Calculated properties

r2SCAN meta-GGA run on CaF4Pd [#140] finished: G = 35 GPa, modulus of elasticity in tension = 92 GPa
r2SCAN meta-GGA run on Ge4Pt8SbSi3Ti8 [#119] finished: G = 66 GPa, modulus of elasticity in tension = 174 GPa
r2SCAN meta-GGA run on InLaS4Sr [#62] finished: G = 23 GPa, modulus of elasticity in tension = 62 GPa
r2SCAN meta-GGA run on IrLi5Sn2 [#115] finished: G = 31 GPa, modulus of elasticity in tension = 76 GPa
r2SCAN+U run on Ni15O32Si8V [#166] finished: G = 109 GPa, modulus of elasticity in tension = 282 GPa
r2SCAN meta-GGA run on Ru4Si3 [#62] finished: G = 115 GPa, modulus of elasticity in tension = 300 GPa
GGA-PBEsol run on Ti4MoB2HTe [I4/mcm] finished: G = 129 GPa, modulus of elasticity in tension = 314 GPa
r2SCAN meta-GGA run on Al8DyMn4 [#139] finished: G = 84 GPa, modulus of elasticity in tension = 195 GPa
r2SCAN meta-GGA run on As3Cd2SbSi2 [#5] finished: G = 32 GPa, modulus of elasticity in tension = 81 GPa
r2SCAN meta-GGA run on As3KSc4Te2 [#194] finished: G = 37 GPa, modulus of elasticity in tension = 91 GPa
r2SCAN meta-GGA run on Al19Sc4Ti3Zr2 [#47] finished: G = 80 GPa, modulus of elasticity in tension = 190 GPa
r2SCAN meta-GGA run on FeAsSe [P21/c] finished: G = 112 GPa, modulus of elasticity in tension = 263 GPa
r2SCAN meta-GGA run on BaPd5 [#191] finished: G = 42 GPa, modulus of elasticity in tension = 112 GPa
r2SCAN+rVV10 run on Br6K3Tb [#14] finished: G = 6 GPa, modulus of elasticity in tension = 17 GPa
r2SCAN meta-GGA run on Re3RuV12 [#221] finished: G = 72 GPa, modulus of elasticity in tension = 197 GPa
r2SCAN meta-GGA run on Pt3RhSb4 [#164] finished: G = 38 GPa, modulus of elasticity in tension = 106 GPa